Q: What does LAK give for the (100) surface of MgZn2S3 [Cmc21] (17.4 Å film)?
A: The calculated band gap is 3.69 eV.

Q: What does LDA give for an antimony atom occupying a tellurium lattice site (SbTe) (site 1 of 2) in tin ditelluride [No. 186] (1 in 16) (remark: doubtful: it includes the strain energy of another functional's geometry)?
A: The substitution energy is 0.17 eV.

Task: estimate the HSE06 result for As2Ga4In3P5 [No. 8].
Answer: calculated widest gap near the Fermi level 1.085 eV and calculated gap between filled and empty levels 1.085 eV

Q: What does r2SCAN give for Br6Cs2NaTi [No. 225]?
A: The magnetic moment is 0.10 μB per atom.

Task: estimate the PBEsol result for a (110)-cut slab of Pd2TaZn (about 8 Å thick, with Co for the outermost Pd).
Answer: density of states within about 0.2 eV of the Fermi level 0.913 states/eV per atom, spin polarisation near the Fermi level -15.09 % and largest spin moment on one atom 0.490 μB

Q: What does r2SCAN give for neutral molybdenum on the aluminum site (MoAl) (next to 6 Al, 3 Mo and 3 Nb) in AlC2MoNb2 [No. 156] (48-atom cell)?
A: The mean outward shift of the defect site's first shell of neighbours is -0.002 Å and the largest shift of a host atom is 0.173 Å.

Task: estimate the PBEsol result for CuNi3Ru2W2 [No. 69].
Answer: bulk modulus 281 GPa

Task: estimate the r2SCAN result for Ba substituting for Sr in Sr3ScCrO6 [R-3c] (8.33% Ba) (remark: not the ground state).
Answer: calculated widest gap near the Fermi level 2.326 eV and calculated gap between filled and empty levels 2.326 eV

Task: estimate the r2SCAN result for Ag4SSe3Te4Y4 [No. 6].
Answer: formation energy -1.28 eV per atom

Q: What does PBEsol give for Bi2HfO5SSr [No. 1] (remark: doubtful: the cell and its end members may not have kept one structure)?
A: The energy of mixing from SrBi2HfO6 and SrBi2HfS6 in the R3 structure is -8.323 meV/atom.

Task: estimate the PBEsol result for the Au3Sn2 (010) surface [No. 43] (7.0 Å film).
Answer: work function 4.51 eV

Q: What does HSE06 give for BeCl4Cu2 [No. 121]?
A: The calculated widest gap near the Fermi level is 4.042 eV and the calculated gap between filled and empty levels is 4.042 eV.

Q: What does Hartree-Fock give for Cl7K4Rb2SeTl2 [No. 12] (close pair) (remark: doubtful: it includes the strain energy of another functional's geometry)?
A: The interaction energy of the pair (negative for attraction) is 0.758 eV.

Task: estimate the HSE06 result for a tantalum atom occupying a vanadium lattice site (Ta_V) in Ge2HfTiV2 [No. 107] (1 in 10) (remark: doubtful: it includes the strain energy of another functional's geometry).
Answer: substitution energy 0.17 eV

Task: estimate the MACE-MPA-0 (machine-learned potential) result for HgLaPdRh3 [No. 160].
Answer: volume 18.7 Å³ per atom

Task: estimate the HSE06 result for the MoW6 (100) surface [No. 69] (7.9 Å film).
Answer: work function 4.29 eV

Task: estimate the SevenNet-0 (machine-learned potential) result for the MgNiSc (110) surface [No. 123] (4.5 Å film).
Answer: surface energy 0.99 J/m²

Q: What does PBEsol give for a (001)-cut slab of Ag8Au2Zn (about 12 Å thick (on the ordered crystal's own axes), with Mg for the outermost Ag)?
A: The mean distance to the nearest neighbour is 2.774 Å, the height between the outermost atoms is 11.56 Å and the distance from a replaced site to the nearest atom of the rest of the film is 2.744 Å.

Task: estimate the PET-OMat-S (machine-learned potential) result for a tungsten atom occupying a molybdenum lattice site (WMo) (site 1 of 4) in Mo3Ta [No. 123] (1 in 24).
Answer: substitution energy 0.19 eV

Q: What does HSE06 give for an iridium atom occupying a zinc lattice site (IrZn) in NTi2Zn MAX phase (1 in 8)?
A: The substitution energy is -0.53 eV.

Task: estimate the HSE06 result for ClCsF2 [No. 12].
Answer: calculated smallest direct gap 5.788 eV

Task: estimate the PBEsol+DMFT result for a nanosheet of P2S6V [No. 146] (1 layer).
Answer: largest lasting moment of a d shell in the paramagnet 1.232 μB, largest instantaneous moment of a d shell 1.928 μB and mass enhancement of the quasiparticles 2.232

Task: estimate the PBEsol result for a bromine atom occupying a nickel lattice site (BrNi) (site 2 of 2) in BaNi4O8 [No. 166] (1 in 8).
Answer: density of states within about 0.4 eV of the Fermi level 0.578 states/eV per atom, spin polarisation near the Fermi level 54.09 %, net spin moment of the cell 4.984 μB and largest spin moment on one atom 1.194 μB

Task: estimate the PET-OMAD-S (machine-learned potential) result for C2GeV4Zn [No. 187].
Answer: shear modulus (Hill average) 95.55 GPa, Young's modulus (Hill average) 240.5 GPa, elastic constant C11 286.8 GPa, elastic constant C12 102.6 GPa, elastic constant C13 116.4 GPa and elastic constant C33 251.5 GPa

Q: What does r2SCAN give for Mg substituting for Ba (20-fold site) in orthorhombic Ba2SiO4 [Pnma] (1 in 8)?
A: The lattice constant a is 7.522 Å, the lattice constant b is 5.688 Å, the lattice constant c is 10.47 Å, the mean distance from the doped site to its nearest neighbour is 1.975 Å and the change in volume per atom is 0.045 %.

Q: What does r2SCAN give for the AuCu2Y4Zn (10-10) surface [No. 166] (4.3 Å film)?
A: The density of states within about 0.2 eV of the Fermi level is 1.124 states/eV per atom.

Q: What does PBEsol give for Lu substituting for Sc (next to 8 Mg and 6 Sc) in CaMg5Sc4 [P4/mmm] (1 in 16)?
A: The substitution energy is 0.04 eV.

Q: What does HSE06 give for a germanium atom occupying a silicon lattice site (GeSi) in Al2CaSi2 [No. 194] (1 in 12)?
A: The density of states within about 0.4 eV of the Fermi level is 0.104 states/eV per atom.

Task: estimate the revTPSS result for a calcium atom occupying a magnesium lattice site (CaMg) in Al3Mg2Ni [No. 194] (25% Ca).
Answer: density of states within about 0.4 eV of the Fermi level 0.362 states/eV per atom

Task: estimate the PBEsol result for neutral cobalt on the iron site (CoFe) in CoFeSb4 [No. 10] (24-atom cell, from the pure elements).
Answer: formation energy -0.35 eV

Q: What does HSE03 give for a germanium atom occupying a tin lattice site (GeSn) in Au2PtSn3 [No. 167] (1 in 12)?
A: The density of states within about 0.4 eV of the Fermi level is 0.306 states/eV per atom.

Task: estimate the r2SCAN result for AlMg2Pd [No. 194].
Answer: volume 18.0 Å³ per atom